{"compound": "alpha-lead(IV) oxide", "system": "-0.8% uniaxial deformation along [100]", "method": "HSE", "calculated E_g^dir [eV]": 0.182}
{"compound": "PoBiBr", "space_group": "P3m1", "system": "+3% uniaxial deformation along [112̄0]", "method": "HSE06+D3", "calculated E_g^dir [eV]": 1.153, "median of the energy distribution of optical transitions [eV]": 3.830, "energy difference ΔE with respect to the unstrained lattice [meV per atom]": 3.113, "uniaxial stress (tension positive) [GPa]": 1.146}
{"compound": "K2HgSnSe4", "space_group": "I-42m", "method": "HSE", "calculated E_g^dir [eV]": 2.469, "hole eff. mass (directional harmonic avg.) [m_0]": 0.968}
{"compound": "CsPbSiO₃F", "space_group": "P6̄m2", "method": "GGA-PBEsol", "calculated E_g^dir [eV]": 3.521}
{"compound": "Bi6S2Te7", "space_group": "C2/m", "method": "GW (G0W0 from r²SCAN)", "calculated E_g^dir [eV]": 0.725}
{"compound": "full-Heusler TiRu₂Si", "system": "+1% uniaxial deformation along [110]", "method": "HSE", "calculated E_g^dir [eV]": 1.161}
{"compound": "CdGa4Sb4Se", "space_group": "R3m", "method": "N12-SX", "calculated E_g^dir [eV]": 0.768}
{"compound": "barium orthovanadate", "space_group": "R3̄m", "system": "biaxially strained by +2% in the (0001) plane", "measured": "unstrained Ba3V2O8 (rhombohedral, R-3m): optical gap 4.0 eV (fundamental absorption boundary, optical absorption)", "method": "GW (G0W0 from r²SCAN)", "calculated E_g^dir [eV]": 6.404}
{"compound": "Cd5Hg2STe6", "space_group": "Cm", "system": "+1.2% biaxial strain in the (001) plane", "method": "HSE", "calculated E_g^dir [eV]": 0.984, "energy difference ΔE with respect to the unstrained lattice [meV per atom]": 1.328, "⟨σ_∥⟩ (tension positive) [GPa]": 0.646}
{"compound": "lead bismuth oxide PbBi₂O₆", "space_group": "P3̄1m", "method": "WC", "calculated E_g^dir [eV]": 1.031}
{"compound": "C₄₆H₄₄N₆S₂", "space_group": "P1̄", "method": "DD-RSH-CAM", "calculated E_g^dir [eV]": 1.853}
{"compound": "C₄H₁₂Si", "space_group": "Pnma", "method": "HISS", "calculated E_g^dir [eV]": 7.925, "hole eff. mass (directional harmonic avg.) [m_0]": 2.133}
{"compound": "C10H8BrP3O2", "space_group": "P21/m", "method": "rVV10", "calculated E_g^dir [eV]": 2.328}
{"compound": "strontium uranium magnesium oxide Sr₂UMgO₆", "space_group": "Fm3̄m", "method": "GGA-PBEsol", "calculated E_g^dir [eV]": 2.230}
{"compound": "PbSi₅Ge₆", "space_group": "C222", "method": "MN12-SX", "calculated E_g^dir [eV]": 0.659}
{"compound": "Pb5ZnSeTe5", "space_group": "P3m1", "method": "WC", "calculated E_g^dir [eV]": 0.724}